Ag6InAl (R-3, rhombohedral); r²SCAN+SOC; formation energy from the elements 0.01 eV atom⁻¹
Be2Cu4SnGeS8 (C2, monoclinic); r2SCAN; formation energy from the elements -0.63 eV atom⁻¹
Ca2CdAs2 (Cmc21, orthorhombic); LDA (remark: doubtful: it includes the strain energy of another functional's geometry); formation energy from the elements -0.99 eV atom⁻¹
LaZn2GeC (Cmcm, orthorhombic); AM05; formation energy from the elements -0.04 eV atom⁻¹
RbAgC2 (P4/mmm, tetragonal); r²SCAN+rVV10; formation energy from the elements 0.33 eV atom⁻¹
pyrochlore Lu2Zr2O7 (Fd-3m, cubic); MACE-MPA-0 (machine-learned potential); formation energy from the elements -3.57 eV atom⁻¹
Mg4HgPbSe4Te2 (Cm, monoclinic); r2SCAN; formation energy from the elements -0.99 eV atom⁻¹
Mg6ZnO7 (I4/mmm, tetragonal); PBEsol; formation energy from the elements -2.62 eV atom⁻¹